Computed values

## hydrogen-passivated silicon (001) 2×1 surface having SB steps without rebonded edge atoms, reaction BH3(g) + H* → BH2* + H2(g) (exchange with a surface group; the two bonds swap partners) at a surface Si atom at a step's edge, 4.73 nm² cell
rev-vdW-DF2//r2SCAN+rVV10 results
remark: not checked against measurements; a higher saddle may lie on the way; the saddle covers only a later part of the step; the saddle covers only part of the step
reverse barrier height with respect to the products in their adsorbed state: 0.19 eV

## substitutional Pd on one Si site 1.5 Å below the Si-terminated CoSi2(111) surface, Pd relaxes off the site
rev-vdW-DF2 results
remark: this method missed its lab check on pure metals; the thin clean slab is slightly more stable with its upper planes slid
substitution energy E_sub (Pd on the Si site, elemental solid reference states): 0.62 eV
E_seg (vs. equivalent site 6.1 Å deep, negative when this site is preferred): -0.15 eV